| crystal | space group | system | theory | remark | result |
|---|---|---|---|---|---|
| trigonal Zn3CSe | P3m1 | - | GGA-PBEsol | - | density of states within about 0.2 eV of the Fermi level 0.087 states/eV per atom |
| rhombohedral CrMoN2 | R-3m | on the lattice of TiMoN2 | GGA-PBEsol | - | density of states within about 0.2 eV of the Fermi level 0.640 states/eV per atom; mean Fermi velocity 3.630 10⁵ m/s; spin polarisation near the Fermi level 36.25 %; largest spin moment on one atom 2.571 μB |
| hexagonal SnReS2Te2 | P-6m2 | - | rev-vdW-DF2 | - | density of states within about 0.2 eV of the Fermi level 0.571 states/eV per atom; largest spin moment on one atom 0.000 μB |
| Sr2TiNbO6 | P4/mmm | +2.4% biaxial strain in the (100) plane | r²SCAN | - | density of states within about 0.2 eV of the Fermi level 0.228 states/eV per atom; energy relative to the unstrained cell 14.65 meV/atom; mean in-plane stress, positive in tension 7.769 GPa |
| tetragonal AgGeAs | P42/mmc | - | LDA | doubtful | density of states within about 0.2 eV of the Fermi level 0.244 states/eV per atom |
| HfZrC2 | P4/mmm | -3% uniaxial strain along [100] | GGA-PBE | - | density of states within about 0.2 eV of the Fermi level 0.137 states/eV per atom; energy relative to the unstrained cell 15.58 meV/atom; uniaxial stress, positive in tension -13.13 GPa |
| monoclinic Ni3Cu4 | C2/m | +0.5% uniaxial strain along [010] | GGA-PBEsol | doubtful | density of states within about 0.2 eV of the Fermi level 0.838 states/eV per atom; spin polarisation near the Fermi level -14.55 % |
| orthorhombic Ti2W5 | Fmmm | +2% uniaxial strain along [100], other dimensions held | BLYP | - | density of states within about 0.2 eV of the Fermi level 0.925 states/eV per atom; energy relative to the unstrained cell 7.481 meV/atom; uniaxial stress, positive in tension 6.745 GPa |
| BaK3 | Fm-3m | - | PW91 | - | density of states within about 0.2 eV of the Fermi level 1.203 states/eV per atom |
| tetragonal CaPbZrNbO6 | P4mm | at 5 GPa | GGA-PBEsol | - | density of states within about 0.2 eV of the Fermi level 0.355 states/eV per atom |
| orthorhombic KLaPt2Sb2 | Pmm2 | - | LAK | - | density of states within about 0.2 eV of the Fermi level 0.512 states/eV per atom |
| rhombohedral Ti4C3 | R-3m | on the lattice of Al4C3 | GGA-PBE | - | density of states within about 0.2 eV of the Fermi level 0.714 states/eV per atom |
| rocksalt TiN | - | +2% biaxial strain in the (110) plane | GGA-PBE | - | density of states within about 0.2 eV of the Fermi level 0.445 states/eV per atom; mean Fermi velocity 6.710 10⁵ m/s; energy relative to the unstrained cell 13.10 meV/atom; mean in-plane stress, positive in tension 10.58 GPa |
| B2 RuAl | Pm-3m | - | r²SCAN | - | density of states within about 0.2 eV of the Fermi level 0.749 states/eV per atom; mean Fermi velocity 5.859 10⁵ m/s; Drude plasma energy (mean over directions) 8.019 eV; resistivity times mean free path, ρλ (mean over directions) 5.544 10⁻¹⁶ Ω m² |
| cubic MgCu4Sn | F-43m | - | rSCAN | doubtful | density of states within about 0.2 eV of the Fermi level 0.140 states/eV per atom |
| VBiCl | P3m1 | - | rev-vdW-DF2 | doubtful | density of states within about 0.2 eV of the Fermi level 0.565 states/eV per atom; spin polarisation near the Fermi level 0.54 % |